Simulation summary

According to r2SCAN+rVV10, Zn(0001) on Sc2Si2O7(110) (thortveitite structure) (remark: this method failed a lab check: a work of adhesion's change between two substrates) has an interface separation energy of 0.46 J/m², a work of adhesion (capped at twice the metal surface energy) of 0.46 J/m² and a wetting angle of 102 degrees.

According to r2SCAN+rVV10, NbN(10$\bar{1}$0) (P$\bar{6}$m2) grown on MgAl$_2$O$_4$(100) (Fd$\bar{3}$m) (remark: this method failed a lab check: work of separation) has a work of separation per unit area of 1.04 J/m².